{"formula": "an As dangling bond (backed by one As, one Ga and one In) near the interface of Al2O3 on As-terminated In0.5Ga0.5As(001)", "case": "1.4 Å into the In0.5Ga0.5As from interface 2, the lower As-terminated (001) face of In0.5Ga0.5As against Al2O3, total charge 0, reaction: among the atoms of As-Cl + H2O, a step that breaks As-Cl, Al-O, Al-O and O-H and forms As-O, O-H, O-Al, Al-Cl and Al-O", "xc": "r²SCAN", "remark": "one path at one site in one model; a more direct path may be much lower; an end point may not be fully relaxed; more than one step, with one saddle converged; the path dips below its start; not checked against measurements", "forward barrier [eV]": 1.81}
{"formula": "regular bond between Si and O near the interface of nitrided SiO2/Si(001)", "case": "0.9 Å into the amorphous SiO2 from interface 1, total charge 0, reaction: among the atoms of Si-O + HF, a step that breaks F-H and forms Si-F and O-H", "xc": "r²SCAN", "remark": "one path at one site in one model; a more direct path may be much lower; not checked against measurements", "forward barrier [eV]": 1.64, "reverse barrier [eV]": 0.62}
{"formula": "Si dangling bond back-bonded to two C and one O near the SiO2/3C-SiC(001) interface", "case": "0.8 Å into the 3C-SiC from interface 1, total charge 0, reaction: Si• + HF → Si-F + H", "xc": "HISS", "remark": "one path at one site in one model; the released atom ends up bonded, not free; not checked against measurements", "forward barrier [eV]": 1.60}
{"formula": "Si0.5Ge0.5(001)/SiO2 interface with Si0.5Ge0.5 pseudomorphically strained to Si", "case": "Si dangling bond (backed by two Si and one Ge, a model of the Pb1 centre) near the interface, 1.0 Å into the Si0.5Ge0.5 from interface 1, total charge 0, reaction: Si• + H2O → Si-OH + H", "xc": "HSE", "remark": "one path at one site in one model; the bonds that change differ from those named; the released atom ends up bonded, not free; an end point may not be fully relaxed; not checked against measurements", "forward barrier [eV]": 1.80}